Compound, System, Method, Remark, Effective correlation energy U_eff at charge state +2 [eV]
nitrogen vacancy (V_N) in the vicinity of the SiO2/GaN(1-100) interface, "0.5 Å into the GaN from interface 1, at a site bonded to 3 Ga + 1 Si", TASK, one site in one model; the defect moves or rebonds away from this site; includes a wider rearrangement of the stack; the same calculation in HSE06 missed its lab check, -0.70